DFT results

ordered In₀.₅Al₀.₅As₀.₃₇₅Sb₀.₆₂₅ [Fmm2, No. 42], neutral As(Al) center (next to 2 As and 2 Sb), 32-atom supercell, elemental reference states / hybrid DFT (HSE06) (remark: doubtful: it includes the strain energy of another functional's geometry) / defect formation energy: 2.04 eV
Ba₂O₁₃Ti₆ [C2/m, No. 12] / r2SCAN+D3(BJ)-ATM / mean density of states in a window of roughly ±0.4 eV centred on EF: 0.309 states/eV per atom
CoMn₂Ni₅ [P4/mmm, No. 123] / PBEsol+DMFT / largest long-lived d-shell local moment in the paramagnetic state: 3.450 μB / largest instantaneous d-shell moment m_inst: 3.627 μB
Rb2CdZn2O4 [C2/m], (110) surface, 6.5 Å film / r2SCAN+D4 / ionization potential: 4.23 eV
FeMn₄Ti₅ [P4/mmm, No. 123] / DFT (r2SCAN) (remark: doubtful) / lattice parameter a: 3.009 Å / cell parameter along the c axis: 15.02 Å / density: 6.291 g/cm3 / average nearest-neighbor distance: 2.598 Å / smallest interatomic separation: 2.582 Å
(001) PSb₂Y₃ surface [I4/mmm, No. 139], thickness t = 8.9 Å / DFT-PBEsol / electron work function: 4.30 eV
BaNiO₂ [P3₁21, No. 152] / hybrid DFT (HSE06) / formation energy per atom: -1.99 eV atom⁻¹
Ag₂CoF₆Pd [P-1, No. 2] / PBEsol+U (remark: doubtful) / CBM effective mass: 2.32 m_e
tetragonal platinum(II) sulfide, B(Pt) center, substitution level 1/16 / hybrid DFT (HSE06) (remark: doubtful) / net μ_spin per cell: 0.256 μB / largest local spin magnetic moment μ_spin: 0.101 μB
BaIrOS [P2₁/m, No. 11] / DFT (r2SCAN) / mean density of states in a window of roughly ±0.4 eV centred on EF: 0.357 states/eV per atom
IrNbO₉W [P3, No. 143], neutral Wᵢ center, 36-atom supercell, elemental reference states / DFT (LDA) (remark: doubtful: it includes the strain energy of another functional's geometry) / defect formation energy: -6.79 eV
BaGe₃Se₃Te [Cm, No. 8] / evGW0@r2SCAN / calculated band gap: 0.77 eV
FeNi₅W₂ [I4/mmm, No. 139] / DFT-PBEsol / elastic Debye temperature θD: 400.2 K / frequency of the highest optical mode at Γ in the computed cell: 258.9 1/cm
(11-20) AlAsSZn surface [R3m, No. 160], thickness t = 9.8 Å / PET-OMAD-S+D3(BJ) (machine-learned potential) / γ_surf: 0.88 J m⁻²
(101) Mo₂RhTa₃ surface [P4/mmm, No. 123], thickness t = 9.1 Å / DFT (r2SCAN) / γ_surf: 3.02 J m⁻²
Ag₂O₇P₂ [C2/m, No. 12], neutral Va(O) center (site 3 of 3), 33-atom supercell / mBEEF / mean density of states in a window of roughly ±0.4 eV centred on EF: 0.300 states/eV per atom
CuPd₂ [I4/mmm, No. 139] / hybrid DFT (HSE06) / calculated band gap: 0.00 eV
Hf₅Ir₃ [P6₃/mcm, No. 193] / rev-vdW-DF2 / mean density of states in a window of roughly ±0.4 eV centred on EF: 0.863 states/eV per atom
Ba₃MgSe₈Y₃ [R-3m, No. 166], neutral Seᵢ center, 30-atom supercell, elemental reference states / hybrid DFT (HSE06) (remark: doubtful: it includes the strain energy of another functional's geometry) / defect formation energy: 0.52 eV
ordered Ta₀.₂₅Nb₀.₇₅W₀.₇₅Mo₀.₂₅ [R3m, No. 160], vanadium at the Ta position, substitution level 1/4 / DFT (r2SCAN) / mean density of states in a window of roughly ±0.4 eV centred on EF: 0.729 states/eV per atom
GeNiZr₄ [I422, No. 97] / r2SCAN+SOC / mean density of states in a window of roughly ±0.4 eV centred on EF: 1.049 states/eV per atom
(10-10) MoSiTa surface [P-62m, No. 189], thickness t = 6.0 Å / hybrid DFT (HSE06) / calculated band gap: 0.00 eV
Hg₂InSe [C2/m, No. 12] / DFT-PBEsol / min. optical phonon freq. at Γ (imag. as negative): 15.76 1/cm
CoHf₃Si₃ [C2/m, No. 12], As(Si) center (next to 3 Co, 5 Hf and 1 Si), substitution level 1/18 / r2SCAN+SOC / mean density of states in a window of roughly ±0.4 eV centred on EF: 0.471 states/eV per atom